Simulation summary

With r²SCAN, we obtain for monoclinic Fe$_2$Al$_3$Si$_3$(100) (space group No. 14) (no spin) a surface energy of 1.6 J/m^2.
Calculations on triclinic Au$_2$SiS$_3$ (space group No. 2) with r²SCAN+rVV10 yield a calculated band gap E$_g$ of 2.6 eV.
Calculations on NdMgAlGeTe2 (space group R-3m) with r²SCAN yield a volumetric mass density of 5.14 g cm⁻³ and an energy above the convex hull of competing phases of 122 meV atom⁻¹.
Calculations on triclinic Gd$_8$Si$_8$O$_{27}$(001) (space group No. 1) with r²SCAN (remark: may be polar) yield a surface energy of 0.9 J/m^2.
Calculations on tetragonal TiW$_2$Au(211) (space group No. 131) with r²SCAN yield a WF of 4.3 eV.
Calculations on monoclinic La$_9$O$_9$(O$_3$)(O$_2$)$_4$ (space group No. 8) with r²SCAN yield an E$_f$ of -2.9 eV atom⁻¹.
With HSE, we obtain for triclinic Ba$_8$Sr$_7$Eu(O$_2$)$_{16}$ (space group No. 1) a calculated band gap E$_g$ of 2.5 eV.
With HSE, we obtain for orthorhombic Au$_2$SiTe$_3$ (space group No. 36) an E$_f$ of -0.1 eV atom⁻¹.
With r²SCAN, we obtain for tetragonal FeCo$_3$Pt$_2$ (space group No. 123) a total magnetic moment per atom of 1.6 μB per atom.
Calculations on NaLiBi2O6 (space group P-1) with r²SCAN+rVV10 yield a total magnetic moment per atom of 0.0 μB per atom.
With r²SCAN+rVV10, we obtain for monoclinic La$_4$LuON$_4$(11$\bar{1}$) (space group No. 12) a surface energy of 1.1 J/m^2.
With r²SCAN+rVV10, we obtain for monoclinic Na$_2$Si$_4$O$_9$ (sodium tetrasilicate) (space group No. 14) a volumetric mass density of 2.66 g cm⁻³, an energy above the convex hull of competing phases of 60 meV atom⁻¹ and a cohesive energy of 5.96 eV atom⁻¹. When Na2Si4O9 (ertixiite, cubic) is measured, the density is 2.35 g/cm³.
With r²SCAN+rVV10, we obtain for hexagonal CaInPTe(11$\bar{2}$0) (space group No. 186) a surface energy of 0.5 J/m^2.
With r²SCAN+U, we obtain for CsRb3V4F12 (space group Im-3m) an E$_f$ of -3.1 eV atom⁻¹.
Calculations on monoclinic Mg$_3$WN$_4$ (space group No. 6) with r²SCAN+rVV10 yield a calculated band gap E$_g$ of 3.5 eV.
Calculations on the (114) surface of Mn5Ga2Al (space group I4/mmm) with r²SCAN yield a WF of 4.5 eV.
With HSE, we obtain for orthorhombic AgNb$_2$O$_6$ (space group No. 60) a calculated smallest valence-to-conduction band separation at the same k-point of 2.19 eV.
Calculations on trigonal Zr$_{19}$TiSb$_{12}$N$_3$Te (space group No. 149) with r²SCAN yield a total magnetic moment per atom of 0.0 μB per atom.
With r²SCAN, we obtain for SrCe2O4 (space group Cc) a G of 33 GPa and a Young modulus of 89 GPa.
Calculations on tetragonal Nb$_2$N$_3$(001) (space group No. 137) with r²SCAN yield a WF of 5.3 eV.
With r²SCAN, we obtain for tetragonal Ti$_2$RuAu$_2$(110) (space group No. 139) a surface energy of 1.4 J/m^2.
With r²SCAN, we obtain for Ag2In8SbAs6Te3 (space group C2) a total magnetic moment per atom of 0.0 μB per atom.
With r²SCAN, we obtain for monoclinic TlSr$_2$MoReTcO$_{12}$ (space group No. 13) (remark: the magnetic order is undecided) a maximum local magnetic moment of 0.42 Bohr magnetons, a saturation magnetization of 0.04 T and an energy of the lowest non-ferromagnetic order relative to the ferromagnetic state of 0.0 meV per magnetic atom.
Calculations on triclinic Ba$_5$BiMo$_4$O$_8$F$_{21}$ (space group No. 1) with r²SCAN yield a volumetric mass density of 5.11 g cm⁻³, an energy above the convex hull of competing phases of 23 meV atom⁻¹ and a cohesive energy of 5.10 eV atom⁻¹.
With HSE, we obtain for rhombohedral Bi$_2$Te$_3$ (bismuth(III) telluride) (space group No. 166) a calculated band gap E$_g$ of 1.1 eV. As measured, it has a band gap of 0.13 eV (298 K).
With HSE, we obtain for trigonal In$_3$Se$_3$S (space group No. 164) a calculated band gap E$_g$ of 0.6 eV.
With r²SCAN, we obtain for tetragonal Ir$_2$In$_3$ (space group No. 139) an E$_f$ of -0.1 eV atom⁻¹.
Calculations on hexagonal Ba$_3$CrN$_3$ (space group No. 176) with r²SCAN yield an atomic volume of 23 Å³/atom.
With r²SCAN, we obtain for cubic Zr$_{31}$N$_{32}$ (space group No. 221) a volumetric mass density of 7.08 g cm⁻³, an energy above the convex hull of competing phases of 14 meV atom⁻¹, a cohesive energy of 7.16 eV atom⁻¹ and a density of states at the Fermi level of 0.32 per eV per atom.
With G0W0@r²SCAN (with r²SCAN's spin-orbit coupling added), we obtain for orthorhombic Ca$_5$Sn$_2$As$_6$ (space group No. 55) a calculated smallest direct gap from G0W0 with spin-orbit coupling of 1.01 eV and a smallest vertical gap minus band gap by single-shot GW including spin-orbit effects of 0.03 eV.
Calculations on cubic LiScCuAl (space group No. 216) with r²SCAN yield a volumetric mass density of 3.93 g cm⁻³, an energy above the convex hull of competing phases of -18 meV atom⁻¹, a cohesive energy of 3.66 eV atom⁻¹ and a density of states at the Fermi level of 0.08 per eV per atom.
With r²SCAN+rVV10, we obtain for the (100) surface of La2ON (space group I41/amd) a surface energy of 1.0 J/m^2.